Relaxed structures from a DFT study of these cases:
- HfCl4 adsorbed on a full inhibitor layer of (dimethylamino)dimethyl(octyl)silane (bound by SiMe2(nOct)(NMe2) → SiC12H28N* + ½ H2; 1.9 per nm²) on bare Ru(0001)
- the reaction HfCl4 → HfCl4* (between the inhibitors) at a full inhibitor layer of (dimethylamino)dimethyl(octyl)silane (bound by SiMe2(nOct)(NMe2) → SiC12H28N* + ½ H2; 1.9 per nm²) on bare Ru(0001)
- the reaction [C12H28NSi]* + HfCl4 → Cl* + [C12H28NSi]HfCl3* at a full inhibitor layer of (dimethylamino)dimethyl(octyl)silane (bound by SiMe2(nOct)(NMe2) → SiC12H28N* + ½ H2; 1.9 per nm²) on bare Ru(0001)
- HfCl4 adsorbed on a full inhibitor layer of (dimethylamino)dimethyl(octyl)silane (bound by SiMe2(nOct)(NMe2) → SiC12H28N* + ½ H2; 1.9 per nm²), less one molecule per cell, on bare Ru(0001)
- the reaction HfCl4 → HfCl3* + Cl* at a full inhibitor layer of (dimethylamino)dimethyl(octyl)silane (bound by SiMe2(nOct)(NMe2) → SiC12H28N* + ½ H2; 1.9 per nm²), less one molecule per cell, on bare Ru(0001)
- the reaction HfCl4 → HfCl4* (between the inhibitors) at a full inhibitor layer of (dimethylamino)dimethyl(octyl)silane (bound by SiMe2(nOct)(NMe2) → SiC12H28N* + ½ H2; 1.9 per nm²), less one molecule per cell, on bare Ru(0001)
- the reaction [C12H28NSi]* + HfCl4 → Cl* + [C12H28NSi]HfCl3* at a full inhibitor layer of (dimethylamino)dimethyl(octyl)silane (bound by SiMe2(nOct)(NMe2) → SiC12H28N* + ½ H2; 1.9 per nm²), less one molecule per cell, on bare Ru(0001)

They can include metastable forms and reference structures, such as a clean host or a free molecule. Learned potentials proposed many of the starting structures, and made any amorphous part.

A slab (C36Cl4H84HfN3Ru100Si3), relaxed in r2SCAN+rVV10 with the first 50 atoms held:
231
Lattice="13.485 0 0 -6.7425 11.6784 0 0 0 30" pbc="T T F"
Ru 0 1.557 6
Ru 2.697 1.557 6
Ru 5.394 1.557 6
Ru 8.091 1.557 6
Ru 10.788 1.557 6
Ru -1.349 3.893 6
Ru 1.348 3.893 6
Ru 4.045 3.893 6
Ru 6.742 3.893 6
Ru 9.439 3.893 6
Ru -2.697 6.229 6
Ru 0 6.229 6
Ru 2.697 6.229 6
Ru 5.394 6.229 6
Ru 8.091 6.229 6
Ru -4.046 8.564 6
Ru -1.349 8.564 6
Ru 1.348 8.564 6
Ru 4.045 8.564 6
Ru 6.742 8.564 6
Ru -5.394 10.9 6
Ru -2.697 10.9 6
Ru 0 10.9 6
Ru 2.697 10.9 6
Ru 5.394 10.9 6
Ru 1.348 0.779 8.126
Ru 4.045 0.779 8.126
Ru 6.742 0.779 8.126
Ru 9.439 0.779 8.126
Ru 12.136 0.779 8.126
Ru 0 3.114 8.126
Ru 2.697 3.114 8.126
Ru 5.394 3.114 8.126
Ru 8.091 3.114 8.126
Ru 10.788 3.114 8.126
Ru -1.349 5.45 8.126
Ru 1.348 5.45 8.126
Ru 4.045 5.45 8.126
Ru 6.742 5.45 8.126
Ru 9.439 5.45 8.126
Ru -2.697 7.786 8.126
Ru 0 7.786 8.126
Ru 2.697 7.786 8.126
Ru 5.394 7.786 8.126
Ru 8.091 7.786 8.126
Ru -4.046 10.121 8.126
Ru -1.349 10.121 8.126
Ru 1.348 10.121 8.126
Ru 4.045 10.121 8.126
Ru 6.742 10.121 8.126
Ru 5.402 1.557 10.224
Ru 10.785 1.554 10.247
Ru 1.34 3.884 10.245
Ru 6.742 3.892 10.249
Ru -0.009 6.208 10.237
Ru 2.698 6.225 10.228
Ru 8.085 6.226 10.245
Ru 1.36 8.568 10.226
Ru 4.065 8.564 10.229
Ru -5.385 10.899 10.243
Ru 2.695 10.892 10.243
Ru 5.38 10.899 10.215
Ru -0.015 1.561 10.285
Ru 2.711 1.56 10.257
Ru 8.09 1.56 10.252
Ru -1.336 3.9 10.252
Ru 4.035 3.896 10.258
Ru 9.431 3.89 10.256
Ru -2.699 6.229 10.256
Ru 5.392 6.238 10.265
Ru -4.05 8.557 10.26
Ru -1.36 8.577 10.265
Ru 6.741 8.553 10.261
Ru -2.682 10.901 10.26
Ru -0.013 10.896 10.27
Ru 12.088 0.741 12.309
Ru 1.372 0.792 12.282
Ru 4.012 0.782 12.326
Ru 6.758 0.783 12.306
Ru 9.408 0.781 12.288
Ru 2.71 3.132 12.296
Ru 5.373 3.136 12.28
Ru 8.098 3.124 12.298
Ru 10.756 3.117 12.286
Ru 4.08 5.416 12.299
Ru 6.735 5.412 12.297
Ru 9.433 5.446 12.299
Ru -1.406 5.452 12.299
Ru -2.718 7.751 12.297
Ru 0.016 7.77 12.29
Ru 2.645 7.759 12.309
Ru 8.114 7.766 12.299
Ru -4.055 10.091 12.272
Ru 4.035 10.104 12.342
Ru 6.759 10.13 12.288
Ru 1.386 10.153 12.289
Ru -0.033 3.072 12.419
Ru 5.405 7.767 12.403
Ru -1.359 10.113 12.407
Ru 1.299 5.447 12.479
C 1.486 7.013 13.801
H 0.402 7.437 14.042
C 5.334 10.71 13.954
H 6.495 10.545 14.088
H 11.95 0.081 14.335
C 3.436 0.64 14.373
H 7.03 0.929 14.4
H -4.177 11.677 14.599
N -0.244 3.062 14.662
H -2.114 4.067 14.709
Si 0.732 4.632 14.653
N -1.4 10.081 14.748
H 3.221 1.641 14.76
H 11.278 2.297 14.79
H 7.425 6.879 14.768
H 1.864 7.005 14.829
N 5.586 7.926 14.768
H -2.18 8.112 14.755
H 7.59 8.647 14.802
H 0.69 10.345 14.862
H 1.315 1.673 14.97
H 5.966 2.188 15.004
H 3.142 4.814 15.03
H 2.508 8.94 14.979
H -3.397 9.384 14.955
C -1.636 3.175 15.122
H 7.513 3.689 15.126
H 5.316 5.857 15.052
H 3.826 6.811 15.076
C 7.002 7.805 15.182
H 0.128 8.703 15.208
C -2.381 9.085 15.227
Si 4.886 0.051 15.317
C 6.364 1.196 15.259
H 9.05 1.703 15.35
Si 4.887 9.512 15.311
C -0.093 9.757 15.345
H -0.29 1.08 15.381
C 0.364 1.953 15.406
H 2.632 3.212 15.374
H -1.228 6.049 15.44
C 4.867 6.798 15.389
H 9.153 4.081 15.531
C 2.366 4.256 15.562
C 3.101 9.368 15.783
C 8.25 3.609 15.936
C -0.296 5.676 15.873
H 2.728 10.38 15.967
C 8.532 2.135 16.219
H -1.689 3.222 16.22
H 0.269 6.536 16.239
H 7.094 7.769 16.276
H -2.319 8.958 16.316
H -0.081 9.956 16.427
C 7.282 1.291 16.485
H 0.518 2.229 16.459
H 4.923 6.842 16.486
H 6.768 10.46 16.634
H 11.379 0.31 16.74
H -0.551 5.071 16.75
H 2.971 8.787 16.703
H 7.6 0.291 16.797
H 7.328 5.349 16.804
C 5.753 10.12 16.877
H 4.63 4.335 16.986
H 9.218 2.04 17.069
C 7.778 4.41 17.149
C 2.485 4.534 17.058
C -2.327 11.551 17.146
H 2.398 5.614 17.232
H -3.338 11.138 17.198
H 6.717 1.702 17.33
C 4.951 11.266 17.508
H 4.407 0.864 17.602
H 3.782 2.917 17.566
C 3.802 4.011 17.63
H 1.655 4.077 17.611
H 9.671 5.317 17.609
H 5.875 9.317 17.616
H 6.977 3.873 17.673
H -1.636 10.922 17.714
H 4.02 10.864 17.923
C 8.893 4.745 18.134
H -0.222 0.905 18.175
Cl -4.663 9.076 18.342
H 9.377 3.826 18.487
C 12.417 0.358 18.607
H 10.904 1.882 18.578
H 5.387 6.079 18.598
H 3.697 6.536 18.75
H 0.007 3.205 18.873
H -1.539 4.022 19.029
H 7.878 6.437 18.978
C 4.084 4.441 19.069
H 1.038 5.67 19.174
C 4.479 5.908 19.192
H 4.004 8.732 19.211
C 11.468 1.312 19.329
C 8.405 5.545 19.335
H 6.103 11.331 19.331
H 4.89 3.824 19.484
H -0.579 6.309 19.461
C -0.75 3.517 19.604
H 3.2 4.243 19.69
H -3.21 6.562 19.745
Cl 2.381 1.088 19.75
H 10.726 0.709 19.865
H 7.66 4.955 19.883
C 0.277 5.826 19.942
Hf -3.903 10.509 19.994
H 6.163 7.899 20.166
C 12.132 2.295 20.291
C 9.53 5.96 20.274
C 4.221 8.828 20.277
H 4.586 9.843 20.445
Cl -1.698 10.071 20.517
C -0.138 4.509 20.587
C 4.739 6.351 20.626
H 10.046 5.085 20.679
H 0.682 6.522 20.678
C 5.236 7.791 20.744
H 3.276 8.719 20.817
H -0.581 1.78 20.876
H 11.388 2.647 21.015
H 0.725 4.044 21.078
H 5.479 5.678 21.075
H 9.158 6.548 21.116
H 3.82 6.234 21.214
H -0.866 4.709 21.381
H 5.504 7.994 21.785
Cl -5.107 9.882 21.849

A slab (C36Cl4H84HfN3Ru100Si3), relaxed in r2SCAN+rVV10 with the first 50 atoms held:
231
Lattice="13.485 0 0 -6.7425 11.6784 0 0 0 30" pbc="T T F"
Ru 0 1.557 6
Ru 2.697 1.557 6
Ru 5.394 1.557 6
Ru 8.091 1.557 6
Ru 10.788 1.557 6
Ru -1.349 3.893 6
Ru 1.348 3.893 6
Ru 4.045 3.893 6
Ru 6.742 3.893 6
Ru 9.439 3.893 6
Ru -2.697 6.229 6
Ru 0 6.229 6
Ru 2.697 6.229 6
Ru 5.394 6.229 6
Ru 8.091 6.229 6
Ru -4.046 8.564 6
Ru -1.349 8.564 6
Ru 1.348 8.564 6
Ru 4.045 8.564 6
Ru 6.742 8.564 6
Ru -5.394 10.9 6
Ru -2.697 10.9 6
Ru 0 10.9 6
Ru 2.697 10.9 6
Ru 5.394 10.9 6
Ru 1.348 0.779 8.126
Ru 4.045 0.779 8.126
Ru 6.742 0.779 8.126
Ru 9.439 0.779 8.126
Ru 12.136 0.779 8.126
Ru 0 3.114 8.126
Ru 2.697 3.114 8.126
Ru 5.394 3.114 8.126
Ru 8.091 3.114 8.126
Ru 10.788 3.114 8.126
Ru -1.349 5.45 8.126
Ru 1.348 5.45 8.126
Ru 4.045 5.45 8.126
Ru 6.742 5.45 8.126
Ru 9.439 5.45 8.126
Ru -2.697 7.786 8.126
Ru 0 7.786 8.126
Ru 2.697 7.786 8.126
Ru 5.394 7.786 8.126
Ru 8.091 7.786 8.126
Ru -4.046 10.121 8.126
Ru -1.349 10.121 8.126
Ru 1.348 10.121 8.126
Ru 4.045 10.121 8.126
Ru 6.742 10.121 8.126
Ru 5.399 1.541 10.241
Ru 2.696 1.564 10.237
Ru 10.791 1.56 10.24
Ru 1.324 3.893 10.222
Ru 4.021 3.899 10.244
Ru 6.761 3.902 10.245
Ru -0.006 6.214 10.239
Ru 2.696 6.218 10.232
Ru 8.085 6.229 10.249
Ru 4.061 8.55 10.2
Ru 1.363 8.565 10.226
Ru 6.737 8.553 10.243
Ru -2.684 10.904 10.242
Ru 2.696 10.885 10.247
Ru 5.392 10.89 10.228
Ru -0.002 1.568 10.266
Ru 8.089 1.562 10.267
Ru -1.348 3.893 10.261
Ru 9.436 3.881 10.262
Ru -2.699 6.231 10.261
Ru 5.4 6.244 10.264
Ru -4.046 8.56 10.257
Ru -1.357 8.575 10.262
Ru -5.378 10.913 10.259
Ru -0.021 10.904 10.264
Ru 1.336 0.734 12.299
Ru 12.134 0.706 12.293
Ru 6.785 0.753 12.31
Ru 9.43 0.756 12.305
Ru 2.757 3.098 12.323
Ru 8.098 3.137 12.303
Ru 10.759 3.134 12.297
Ru 5.386 3.152 12.303
Ru -1.404 5.439 12.303
Ru 6.749 5.447 12.297
Ru 9.434 5.436 12.308
Ru 4.082 5.471 12.293
Ru -2.72 7.742 12.291
Ru 2.661 7.735 12.31
Ru 0.029 7.773 12.296
Ru 8.102 7.773 12.291
Ru -4.076 10.144 12.286
Ru 1.334 10.146 12.28
Ru 4.015 10.134 12.287
Ru 6.808 10.123 12.257
Ru -0.014 3.072 12.398
Ru 5.375 7.832 12.398
Ru -1.365 10.076 12.414
Ru 4.069 0.807 12.53
Ru 1.304 5.446 12.477
C 3.998 2.435 13.818
C 1.489 7.014 13.806
H 5.039 2.984 14.074
H 0.444 7.518 14.058
C 4.286 11.225 14.08
H 11.936 0.199 14.245
H 10.16 0.106 14.497
N -0.091 2.959 14.622
Si 0.732 4.617 14.65
H -3.7 9.555 14.626
N -1.614 9.957 14.644
Si 4.811 0.087 14.655
H 1.66 1.786 14.746
H 6.644 1.759 14.673
H 7.475 7.571 14.666
H -2.656 8.108 14.679
N 5.48 8.293 14.702
H 7.333 9.348 14.733
H 3.612 2.479 14.835
H -2.054 3.749 14.818
H 1.869 6.965 14.831
H 11.538 1.99 14.912
H 7.277 0.188 15.028
H 0.158 0.897 14.981
C -2.769 9.147 15.041
H 0.455 9.879 15.02
H -1.411 5.922 15.099
H 5.576 6.229 15.134
H 3.935 6.894 15.07
C 6.903 8.409 15.099
H 2.265 8.862 15.148
C 0.667 1.842 15.192
C -1.448 2.92 15.19
H 3.134 4.779 15.243
C 6.447 0.861 15.275
H 8.643 2.547 15.303
Si 4.549 9.784 15.27
C 4.955 7.093 15.392
H -0.445 8.439 15.502
C -0.474 9.528 15.459
C -0.523 5.624 15.669
C 2.255 4.449 15.809
H 8.39 4.872 15.941
C 2.884 9.291 15.931
H -4.123 11.546 15.939
H 2.43 3.39 16.015
H -0.048 6.534 16.037
H -2.867 9.108 16.135
C 3.627 0.227 16.154
H 6.862 4.064 16.197
H 7.014 8.364 16.189
H 0.767 1.946 16.282
H -1.411 2.975 16.287
H 2.391 10.198 16.293
C 8.603 2.783 16.376
H 3.564 1.255 16.513
H -0.859 5.068 16.549
H 4.979 7.231 16.481
H -0.559 9.905 16.49
H 6.45 10.907 16.451
C 7.894 4.122 16.571
H 9.647 2.901 16.692
H 10.961 0.563 16.759
C 6.562 1.247 16.755
H 2.954 8.593 16.767
C 5.489 10.477 16.759
H 8.623 0.728 16.993
H 5.881 2.079 16.977
H 2.028 6.238 17.008
H -2.689 11.294 16.962
C 7.994 1.613 17.148
C 2.214 5.168 17.156
H 4.348 5.338 17.348
H 6.238 0.418 17.392
H 5.737 9.674 17.465
C 4.649 11.536 17.481
H 7.993 6.694 17.589
H 1.374 4.797 17.755
H 6.366 6.085 17.811
C 3.505 4.978 17.95
H -0.594 1.298 18.023
C 7.892 4.594 18.022
H 3.793 11.051 17.964
H 3.678 3.905 18.086
H 8.031 1.818 18.224
C 7.387 6.019 18.203
Cl -4.847 9.605 18.273
H 8.913 4.522 18.423
C 12.149 0.668 18.527
H -0.578 3.611 18.583
H 7.28 3.922 18.636
H 4.24 7.575 18.621
H 10.479 2.009 18.726
H 0.038 6.25 18.669
H 2.488 7.459 18.702
H 1.857 9.578 18.884
Cl 2.109 1.795 19.045
H -2.152 4.263 19.001
C 3.408 7.189 19.229
H 5.974 11.67 19.182
C 3.511 5.67 19.312
C 11.215 1.522 19.379
C -1.228 3.856 19.433
H -1.503 6.671 19.409
C -0.497 6.294 19.619
Hf -4.001 11.312 19.577
C 7.407 6.481 19.654
H 6.981 7.481 19.767
Cl -1.713 11.106 19.792
H 2.677 5.287 19.914
H 4.426 5.402 19.851
H 4.161 9.779 19.881
C 2.005 9.902 19.917
H 1.95 10.993 19.924
H 10.64 0.854 20.03
H 8.429 6.511 20.042
C 11.913 2.593 20.217
C -0.562 4.928 20.292
H 6.834 5.8 20.289
H 0.009 7.028 20.251
C 3.329 9.405 20.491
H 1.163 9.525 20.503
H 0.446 4.594 20.564
C 3.428 7.882 20.584
H -0.663 2.176 20.669
H 11.263 2.88 21.051
H 4.348 7.61 21.113
H -1.114 5.017 21.234
H 2.598 7.503 21.194
H 3.469 9.834 21.488
Cl -4.879 10.933 21.667

A slab (C36H84N3Ru100Si3), relaxed in r2SCAN+rVV10 with the first 50 atoms held:
226
Lattice="13.485 0 0 -6.7425 11.6784 0 0 0 30" pbc="T T F"
Ru 0 1.557 6
Ru 2.697 1.557 6
Ru 5.394 1.557 6
Ru 8.091 1.557 6
Ru 10.788 1.557 6
Ru -1.349 3.893 6
Ru 1.348 3.893 6
Ru 4.045 3.893 6
Ru 6.742 3.893 6
Ru 9.439 3.893 6
Ru -2.697 6.229 6
Ru 0 6.229 6
Ru 2.697 6.229 6
Ru 5.394 6.229 6
Ru 8.091 6.229 6
Ru -4.046 8.564 6
Ru -1.349 8.564 6
Ru 1.348 8.564 6
Ru 4.045 8.564 6
Ru 6.742 8.564 6
Ru -5.394 10.9 6
Ru -2.697 10.9 6
Ru 0 10.9 6
Ru 2.697 10.9 6
Ru 5.394 10.9 6
Ru 1.348 0.779 8.126
Ru 4.045 0.779 8.126
Ru 6.742 0.779 8.126
Ru 9.439 0.779 8.126
Ru 12.136 0.779 8.126
Ru 0 3.114 8.126
Ru 2.697 3.114 8.126
Ru 5.394 3.114 8.126
Ru 8.091 3.114 8.126
Ru 10.788 3.114 8.126
Ru -1.349 5.45 8.126
Ru 1.348 5.45 8.126
Ru 4.045 5.45 8.126
Ru 6.742 5.45 8.126
Ru 9.439 5.45 8.126
Ru -2.697 7.786 8.126
Ru 0 7.786 8.126
Ru 2.697 7.786 8.126
Ru 5.394 7.786 8.126
Ru 8.091 7.786 8.126
Ru -4.046 10.121 8.126
Ru -1.349 10.121 8.126
Ru 1.348 10.121 8.126
Ru 4.045 10.121 8.126
Ru 6.742 10.121 8.126
Ru 5.399 1.541 10.24
Ru 2.697 1.564 10.238
Ru 10.792 1.559 10.24
Ru 1.325 3.893 10.223
Ru 4.021 3.899 10.244
Ru 6.76 3.902 10.245
Ru -0.006 6.213 10.239
Ru 2.697 6.219 10.232
Ru 8.085 6.228 10.249
Ru 1.363 8.565 10.226
Ru 4.061 8.552 10.202
Ru 6.737 8.554 10.242
Ru -2.684 10.903 10.241
Ru 2.697 10.884 10.249
Ru 5.389 10.89 10.229
Ru -0.003 1.568 10.267
Ru 8.089 1.563 10.268
Ru -1.347 3.893 10.26
Ru 9.436 3.881 10.262
Ru -2.699 6.23 10.261
Ru 5.401 6.244 10.264
Ru -4.046 8.559 10.257
Ru -1.357 8.574 10.262
Ru -5.378 10.912 10.257
Ru -0.021 10.903 10.263
Ru 1.337 0.732 12.298
Ru 12.135 0.706 12.294
Ru 6.784 0.75 12.309
Ru 9.424 0.763 12.3
Ru 2.759 3.097 12.324
Ru 5.386 3.148 12.304
Ru 8.096 3.136 12.305
Ru 10.758 3.131 12.297
Ru -1.403 5.438 12.303
Ru 6.749 5.447 12.295
Ru 9.435 5.433 12.308
Ru 4.082 5.469 12.292
Ru -2.72 7.742 12.291
Ru 2.661 7.739 12.311
Ru 0.028 7.774 12.294
Ru 8.102 7.772 12.29
Ru -4.075 10.143 12.284
Ru 1.337 10.148 12.282
Ru 4.016 10.135 12.293
Ru 6.806 10.123 12.255
Ru -0.014 3.074 12.396
Ru 5.381 7.831 12.398
Ru -1.367 10.075 12.414
Ru 4.072 0.804 12.53
Ru 1.306 5.45 12.476
C 3.999 2.429 13.818
C 1.488 7.019 13.807
H 5.043 2.98 14.071
H 0.44 7.519 14.055
C 4.332 11.184 14.109
H 11.978 0.168 14.25
H 10.211 0.062 14.53
N -0.081 2.964 14.619
Si 0.741 4.622 14.646
H 7.485 7.495 14.645
H -3.693 9.511 14.623
N -1.615 9.943 14.645
Si 4.774 0.072 14.676
H 6.608 1.747 14.725
H 1.672 1.795 14.732
H -2.63 8.079 14.664
N 5.506 8.257 14.712
H 7.376 9.273 14.728
H 3.627 2.464 14.841
H -2.046 3.746 14.827
H 1.864 6.973 14.834
H 11.553 1.987 14.909
H 7.228 0.166 15.04
H 0.173 0.902 14.974
C -2.758 9.113 15.035
H 0.463 9.861 15.003
H -1.398 5.93 15.108
H 5.544 6.182 15.085
H 3.925 6.897 15.061
C 6.935 8.34 15.093
C 0.681 1.847 15.182
C -1.436 2.916 15.192
H 3.146 4.781 15.241
H 2.329 8.842 15.212
C 6.405 0.84 15.31
H 8.84 2.065 15.337
Si 4.615 9.76 15.305
C 4.954 7.057 15.378
H -0.441 8.431 15.507
C -0.465 9.519 15.454
H 8.795 4.467 15.712
C -0.511 5.625 15.674
C 2.265 4.45 15.802
H 7.181 3.833 15.888
H -4.196 11.521 15.863
H 2.436 3.388 15.995
H -0.031 6.53 16.049
C 2.954 9.275 15.989
C 3.548 0.184 16.132
H -2.857 9.062 16.13
H 7.062 8.282 16.181
H 0.787 1.948 16.272
H -1.394 2.964 16.289
H 2.462 10.183 16.348
C 8.758 2.426 16.371
C 8.173 3.835 16.36
H 6.553 10.879 16.427
H 3.467 1.205 16.512
H -0.846 5.064 16.55
H 4.99 7.159 16.471
H -0.538 9.907 16.48
H 11.063 0.522 16.802
C 6.532 1.195 16.798
H 9.785 2.484 16.752
H 3.03 8.579 16.827
C 5.604 10.448 16.77
H 5.936 2.093 17.01
H 2.118 6.235 17.013
H -2.84 11.245 16.964
H 8.462 6.477 17.134
H 8.508 0.445 17.151
C 7.989 1.409 17.215
C 2.222 5.153 17.156
H 6.77 6.038 17.156
H 6.108 0.404 17.426
H 4.36 5.144 17.441
H 5.875 9.645 17.468
C 4.781 11.505 17.515
C 8.08 4.457 17.75
H 1.335 4.839 17.717
C 7.706 5.932 17.713
H -0.483 1.309 18.023
C 3.46 4.861 18.003
H 3.944 11.014 18.023
H 3.529 3.776 18.15
H 8.027 1.696 18.273
H 9.041 4.336 18.268
H 7.34 3.918 18.355
C 12.297 0.651 18.543
H -0.506 3.631 18.632
H 0.098 6.244 18.731
H 2.573 7.412 18.741
H 4.329 7.402 18.657
H 10.579 1.924 18.797
H -2.119 4.196 19.026
H 7.269 7.612 19.031
H 1.984 9.526 18.972
C 7.555 6.557 19.093
H 6.162 11.668 19.173
H -1.507 6.639 19.336
C 3.473 7.082 19.269
C 11.353 1.465 19.426
C 3.466 5.56 19.362
C -1.181 3.841 19.473
C -0.512 6.298 19.635
H 6.787 6.039 19.674
H 8.49 6.501 19.658
H 2.587 5.242 19.938
H 4.341 5.231 19.935
H 4.33 9.639 19.877
C 2.185 9.853 19.995
H 2.177 10.945 19.992
H 10.825 0.77 20.087
C -1.467 2.562 20.256
C -0.59 4.949 20.339
H -0.076 7.062 20.282
C 3.507 9.305 20.522
C 3.542 7.78 20.62
H 1.351 9.517 20.617
H -0.538 2.182 20.699
H 0.406 4.646 20.68
H 11.364 2.82 21.096
H 4.458 7.468 21.135
H -1.2 5.049 21.244
H 2.707 7.439 21.245
H 3.705 9.733 21.51

A slab (C36H84N3Ru100Si3), relaxed in r2SCAN+rVV10 with the first 50 atoms held:
226
Lattice="13.485 0 0 -6.7425 11.6784 0 0 0 30" pbc="T T F"
Ru 0 1.557 6
Ru 2.697 1.557 6
Ru 5.394 1.557 6
Ru 8.091 1.557 6
Ru 10.788 1.557 6
Ru -1.349 3.893 6
Ru 1.348 3.893 6
Ru 4.045 3.893 6
Ru 6.742 3.893 6
Ru 9.439 3.893 6
Ru -2.697 6.229 6
Ru 0 6.229 6
Ru 2.697 6.229 6
Ru 5.394 6.229 6
Ru 8.091 6.229 6
Ru -4.046 8.564 6
Ru -1.349 8.564 6
Ru 1.348 8.564 6
Ru 4.045 8.564 6
Ru 6.742 8.564 6
Ru -5.394 10.9 6
Ru -2.697 10.9 6
Ru 0 10.9 6
Ru 2.697 10.9 6
Ru 5.394 10.9 6
Ru 1.348 0.779 8.126
Ru 4.045 0.779 8.126
Ru 6.742 0.779 8.126
Ru 9.439 0.779 8.126
Ru 12.136 0.779 8.126
Ru 0 3.114 8.126
Ru 2.697 3.114 8.126
Ru 5.394 3.114 8.126
Ru 8.091 3.114 8.126
Ru 10.788 3.114 8.126
Ru -1.349 5.45 8.126
Ru 1.348 5.45 8.126
Ru 4.045 5.45 8.126
Ru 6.742 5.45 8.126
Ru 9.439 5.45 8.126
Ru -2.697 7.786 8.126
Ru 0 7.786 8.126
Ru 2.697 7.786 8.126
Ru 5.394 7.786 8.126
Ru 8.091 7.786 8.126
Ru -4.046 10.121 8.126
Ru -1.349 10.121 8.126
Ru 1.348 10.121 8.126
Ru 4.045 10.121 8.126
Ru 6.742 10.121 8.126
Ru 5.386 1.553 10.21
Ru 8.095 1.558 10.24
Ru 10.787 1.554 10.246
Ru 1.342 3.889 10.24
Ru -0.002 6.21 10.241
Ru 2.701 6.224 10.235
Ru 1.363 8.564 10.233
Ru 4.064 8.563 10.233
Ru -5.378 10.9 10.243
Ru 2.702 10.89 10.241
Ru 5.384 10.895 10.216
Ru -0.015 1.56 10.26
Ru 2.701 1.563 10.251
Ru -1.339 3.905 10.256
Ru 4.032 3.897 10.273
Ru 6.738 3.889 10.259
Ru 9.434 3.892 10.252
Ru -2.698 6.233 10.258
Ru 5.393 6.236 10.259
Ru 8.087 6.224 10.25
Ru -4.045 8.56 10.256
Ru -1.363 8.575 10.26
Ru 6.742 8.551 10.255
Ru -2.691 10.898 10.265
Ru -0.009 10.894 10.263
Ru 12.098 0.737 12.292
Ru 1.397 0.772 12.275
Ru 6.763 0.788 12.297
Ru 9.417 0.785 12.284
Ru 2.689 3.137 12.302
Ru 5.364 3.115 12.335
Ru 8.129 3.131 12.3
Ru 10.75 3.115 12.283
Ru 4.079 5.416 12.305
Ru 6.745 5.414 12.291
Ru 9.427 5.441 12.3
Ru -1.404 5.454 12.315
Ru -2.726 7.777 12.296
Ru 0.012 7.778 12.283
Ru 2.638 7.759 12.32
Ru 8.123 7.773 12.293
Ru -4.053 10.129 12.289
Ru 6.772 10.126 12.282
Ru 1.396 10.155 12.284
Ru 4.04 0.781 12.358
Ru -0.025 3.067 12.384
Ru 5.399 7.752 12.393
Ru -1.36 10.119 12.395
Ru 4.055 10.106 12.351
Ru 1.327 5.437 12.511
C 1.443 7.038 13.811
C 5.344 1.399 13.973
H 0.351 7.478 14.026
C 5.404 10.643 13.974
H 6.492 1.165 14.108
H 6.573 10.473 14.081
H 5.295 2.452 14.369
H 5.301 11.676 14.379
N -0.166 2.973 14.595
Si 0.521 4.689 14.629
H 11.269 3.508 14.722
H -1.798 5.813 14.69
H 7.267 6.553 14.745
N 5.558 7.797 14.729
H 7.632 8.293 14.721
H 0.422 0.954 14.782
H 1.741 2.128 14.826
N -1.317 10.248 14.758
H 11.599 1.788 14.914
H 1.78 7.056 14.853
H -1.82 8.208 14.925
H 0.422 9.07 14.88
H 0.728 10.806 14.859
H 5.102 5.754 14.991
H 3.702 6.837 15.032
H 2.582 9.044 15.025
H -3.199 9.303 15.002
C 0.713 1.948 15.145
C -1.511 2.787 15.149
C 6.957 7.531 15.132
C 0.062 10.028 15.242
H -4.361 11.416 15.192
Si 4.849 0.197 15.319
C 4.739 6.729 15.337
C -2.162 9.171 15.312
Si 4.991 9.425 15.314
C -0.945 5.643 15.369
H 2.799 4.873 15.641
H -0.613 6.624 15.712
C 3.213 9.419 15.829
C 3.103 0.06 15.945
H 2.923 10.457 16.017
C 1.808 4.675 16.062
H 0.67 1.935 16.244
H -1.505 2.908 16.242
H -1.342 5.117 16.24
H 7.064 7.518 16.226
H 2.797 1.031 16.338
H 0.11 10.023 16.339
H 4.806 6.758 16.436
H -2.105 9.149 16.41
H 5.026 2.72 16.522
H 1.874 3.664 16.478
H 6.908 0.795 16.55
H 7.066 9.973 16.552
H 12.162 0.287 16.689
H 3.046 8.841 16.741
C 5.851 0.725 16.834
C 6.01 9.882 16.837
H -3.655 11.035 16.784
H 1.547 6.674 16.873
H -3.292 6.903 16.941
C 1.53 5.636 17.225
H 7.984 5.572 17.243
C 5.383 2.094 17.352
H 7.338 2.964 17.415
C 5.548 11.201 17.466
H 5.622 4.767 17.551
H 0.517 5.474 17.615
H 5.969 9.084 17.592
H -0.94 11.659 17.637
H 4.558 11.073 17.919
H 0.761 0.192 18.036
H 4.516 1.968 18.012
H 3.536 5.642 18
C -3.116 6.814 18.017
C 6.47 2.883 18.078
H -2.458 5.953 18.168
H -0.872 2.107 18.349
H 8.907 4.54 18.31
C 8.264 5.427 18.295
H -2.574 7.705 18.347
H 1.873 10.466 18.275
C 2.52 5.472 18.373
C 13.264 0.06 18.508
C 5.981 4.273 18.464
H 1.814 8.2 18.495
H 2.495 4.425 18.705
H 8.443 7.535 18.664
C 9.061 6.634 18.773
H 3.515 7.995 18.885
H 6.804 2.332 18.966
C -0.66 1.375 19.14
H 5.107 4.174 19.118
C 7.01 5.179 19.131
H 8.819 0.295 19.158
H 6.532 6.144 19.343
C 2.497 7.865 19.282
C 1.803 10.921 19.265
H 6.665 10.985 19.294
H 1.304 2.157 19.54
C 2.262 6.387 19.567
H 0.754 10.882 19.573
H 11.878 1.224 19.674
H 9.261 6.535 19.846
H 1.232 6.245 19.916
H 3.74 10.27 19.953
C 0.378 1.951 20.094
H -0.325 3.991 20.073
H 7.298 4.767 20.106
C 2.694 10.214 20.28
H 2.908 6.085 20.4
C 2.328 8.749 20.513
H 0.638 1.191 20.842
C -0.077 3.215 20.811
H 1.291 8.683 20.864
H 1.871 4.014 21.234
H 2.646 10.749 21.234
H 2.95 8.349 21.322
H -1.007 3.003 21.354
C 0.963 3.752 21.787
H 0.192 5.778 21.924
H 1.249 2.95 22.477
C 0.476 4.955 22.584
H -0.4 4.698 23.184
H 1.247 5.326 23.261
